According to r2SCAN on HSE06 geometries, a Nb–La defect pair (Nb_{Zr}–La_{Zr}) in monoclinic zirconia (charge +1, spin 1/2, about C1 symmetry, nucleus: Zr with 7 O at 2.03 to 2.26 Å, 2.26 Å from the atom with the most spin) (remark: a lower, rearranged state exists; the isotropic part is numerically unsure by about 3 MHz; the isotropic part lacks core polarization; in a test radical the isotropic part was over 25% off the all-electron value) has a ⁹¹Zr Fermi contact term A_iso of 4.58 MHz.